Calculated properties

- AsPd2SbSr (P4/nmm, tetragonal): r2SCAN plasma frequency 4.18 eV, rms Fermi velocity 5.75 ×10⁵ m/s, resistivity times mean free path 18.3 ×10⁻¹⁶ Ω m², lowest plasma frequency 2.44 eV, highest plasma frequency 4.82 eV, resistivity times mean free path along best axis 13.8 ×10⁻¹⁶ Ω m²
- Cu4PdPt4 (I4/mmm, tetragonal): r2SCAN plasma frequency 5.41 eV, rms Fermi velocity 5.22 ×10⁵ m/s, resistivity times mean free path 9.74 ×10⁻¹⁶ Ω m², lowest plasma frequency 5.17 eV, highest plasma frequency 5.87 eV, resistivity times mean free path along best axis 8.67 ×10⁻¹⁶ Ω m²
- Al3Cu4Mg2 (Cmce, orthorhombic): r2SCAN plasma frequency 5.55 eV, rms Fermi velocity 7.37 ×10⁵ m/s, resistivity times mean free path 12.7 ×10⁻¹⁶ Ω m², lowest plasma frequency 4.94 eV, highest plasma frequency 6.36 eV, resistivity times mean free path along best axis 10.2 ×10⁻¹⁶ Ω m²
- GaPdSb (P42/mmc, tetragonal): r2SCAN plasma frequency 6.04 eV, rms Fermi velocity 8.88 ×10⁵ m/s, resistivity times mean free path 12.6 ×10⁻¹⁶ Ω m², lowest plasma frequency 5.44 eV, highest plasma frequency 6.31 eV, resistivity times mean free path along best axis 11.7 ×10⁻¹⁶ Ω m²